First-principles data

Calculations on As<sub>16</sub>Ca<sub>11</sub>Si<sub>9</sub> (P1) with DFT (r2SCAN) yield a mean electron mass of 0.74 electron masses. Calculations on FLuO<sub>3</sub>Se (P2<sub>1</sub>/c) with DFT (r2SCAN) yield a mean electron mass of 1.60 electron masses.